Calculated properties

We ran r2SCAN meta-GGA on substitutional tin (Sn_In) with additional fluorine near the a-HfO₂/a-In₂O₃ heterointerface (in the amorphous In₂O₃, 0.3 Å away from interface 1) (remark: one site in one model; a metastable level in HSE06; the glass itself may hold the carrier; includes a wider rearrangement of the stack; involves a charge at which the stack's own anions bond to each other; the same calculation in HSE06 missed its lab check) and found that its E(+2/+1) − E_V, with E_V of amorphous In₂O₃ is 0.49 eV.